When Ba<sub>5</sub>Zn<sub>4</sub>Ga (P4/mmm) is calculated with MACE-MPA-0 (machine-learned potential) (remark: without LO-TO splitting), the top optical phonon is 104 cm⁻¹.

When SrIrSi (P4/nmm) is calculated with MACE-MPA-0 (machine-learned potential) (remark: doubtful: it relaxed to a cell whose proportions differ from the given one's by over 8%; without LO-TO splitting), the top optical phonon is 314 cm⁻¹.

We ran rVV10 on Si<sub>2</sub>Te<sub>2</sub>I (P-1) (remark: without LO-TO splitting) and found that its top optical phonon is 482 cm⁻¹.

When ScNbC<sub>2</sub> (P6<sub>3</sub>/mmc) is calculated with PBEsol (remark: without LO-TO splitting), the top optical phonon is 625 cm⁻¹.

We ran PBEsol on Cs2PbBr4 (C2/m) (remark: without LO-TO splitting) and found that its top optical phonon is 125 cm⁻¹.

When Ti<sub>3</sub>Co<sub>2</sub>Cu<sub>3</sub> (P-62m) is calculated with EAM (force field) (remark: without LO-TO splitting), the top optical phonon is 322 cm⁻¹.

We ran PET-OMat-S (machine-learned potential) on Co<sub>2</sub>Ni (I4<sub>1</sub>/amd) (remark: without LO-TO splitting) and found that its top optical phonon is 260 cm⁻¹.

When Pt<sub>3</sub>Pd<sub>2</sub>Ga (C2/m) is calculated with PET-MAD-S 1.6 (machine-learned potential) (remark: without LO-TO splitting), the top optical phonon is 247 cm⁻¹.

When Pd<sub>7</sub>Al<sub>3</sub> (C2/m) is calculated with PBEsol (remark: without LO-TO splitting), the top optical phonon is 317 cm⁻¹.

We ran rVV10 on ZrTi<sub>2</sub>Se<sub>6</sub> (C2/m) (remark: without LO-TO splitting) and found that its top optical phonon is 268 cm⁻¹.

We ran PBEsol on BaCu2GaS4 (I-42m) (remark: without LO-TO splitting) and found that its top optical phonon is 365 cm⁻¹.

We ran PET-OMat-S (machine-learned potential) on Ti2WMoC4 (R3m) (remark: without LO-TO splitting) and found that its top optical phonon is 692 cm⁻¹.